1. tetragonal strontium titanate, point defect V_Sr, charge -1, spin 1/2, about C1 symmetry, nucleus: Sr with 12 O at 2.55 to 3.03 Å, 3.03 Å from the atom with the most spin: DD-PBE0 on HSE06 geometries (remark: this charge is never the stable one; some of the distortion may be the host's own; the isotropic part lacks core polarization) strontium-87 Fermi-contact hyperfine coupling 3.18 MHz, ⁸⁷Sr anisotropic hyperfine coupling b (A∥ = a + 2b) 0.01 MHz